Calculated properties

Ti₂Ge (space group Fd3̄m, No. 227); PBEsol; formation enthalpy -0.1 eV per atom